[r2SCAN+rVV10] Hf0.5Zr0.5O2, polar orthorhombic phase (Pca21), (001) film at 0% biaxial strain, one quasi-random Hf16Zr16O64 cell: effective coordination number of Hf = 6.8, mean bond length of Hf = 2.133 Å, effective coordination number of Zr = 6.8, mean bond length of Zr = 2.145 Å, effective coordination number of O = 3.4, mean bond length of O = 2.138 Å